When Hf2VW (space group Fm-3m) (on the lattice of Nb2VW) is calculated with r²SCAN+D3(BJ), the mean density of states in a window of roughly ±0.2 eV centred on EF is 0.947 states/eV per atom, the Fermi-surface average of vF is 4.660 10⁵ m/s, the spin polarization around the Fermi energy is 1.62 % and the max. atomic spin moment ms is 2.220 Bohr magnetons. We ran r²SCAN-L on In5N4P (space group No. 160) (-2.25% [0001] uniaxial strain) and found that its mean density of states in a window of roughly ±0.2 eV centred on EF is 0.070 states/eV per atom. When ZrVW4 (space group No. 216) (constrained to the ZrNbW4 lattice) is calculated with HSE06, the mean density of states in a window of roughly ±0.2 eV centred on EF is 0.434 states/eV per atom. We ran HSE06 on CuAuSn (space group No. 166) (constrained to the CuInSn lattice) and found that its mean density of states in a window of roughly ±0.2 eV centred on EF is 0.305 states/eV per atom. When Ta3NbC2N2 (space group No. 25) is calculated with PBEsol+SOC, the mean density of states in a window of roughly ±0.2 eV centred on EF is 0.529 states/eV per atom. We ran mBEEF on HfTaB4 (space group Pmmm) (on the lattice of HfZrB4) and found that its mean density of states in a window of roughly ±0.2 eV centred on EF is 0.248 states/eV per atom. We ran rSCAN on Pd3Se2 (space group No. 155) (at 10 GPa) and found that its mean density of states in a window of roughly ±0.2 eV centred on EF is 0.332 states/eV per atom. When La2PtAu (space group No. 160) is calculated with LDA+SOC, the mean density of states in a window of roughly ±0.2 eV centred on EF is 0.578 states/eV per atom and the Fermi-surface average of vF is 3.649 10⁵ m/s. When MgInAl (space group No. 74) is calculated with PBEsol (remark: doubtful), the mean density of states in a window of roughly ±0.2 eV centred on EF is 0.404 states/eV per atom. We ran PBEsol+SOC on Ti4NiAu (space group No. 123) and found that its mean density of states in a window of roughly ±0.2 eV centred on EF is 0.710 states/eV per atom. When MoP (molybdenum phosphide) (space group No. 187) is calculated with HSE06, the mean density of states in a window of roughly ±0.2 eV centred on EF is 0.290 states/eV per atom and the Fermi-surface average of vF is 8.101 10⁵ m/s. We ran r²SCAN+D3(BJ) on SrGaN (space group No. 129) and found that its mean density of states in a window of roughly ±0.2 eV centred on EF is 0.166 states/eV per atom. When MoRuRhPt (space group No. 47) is calculated with HSEsol, the mean density of states in a window of roughly ±0.2 eV centred on EF is 0.637 states/eV per atom and the Fermi-surface average of vF is 5.186 10⁵ m/s. When CsCl-type CoHf (constrained to the CoIn lattice) is calculated with optPBE-vdW, the mean density of states in a window of roughly ±0.2 eV centred on EF is 1.111 states/eV per atom, the Fermi-surface average of vF is 3.700 10⁵ m/s, the spin polarization around the Fermi energy is -14.38 % and the max. atomic spin moment ms is 0.498 Bohr magnetons. When YC8 (space group No. 191) is calculated with HSE06, the mean density of states in a window of roughly ±0.2 eV centred on EF is 0.148 states/eV per atom. We ran WC on KRhF6 (space group R-3) (at 5 GPa) and found that its mean density of states in a window of roughly ±0.2 eV centred on EF is 0.730 states/eV per atom, its spin polarization around the Fermi energy is -99.90 % and its max. atomic spin moment ms is 1.172 Bohr magnetons.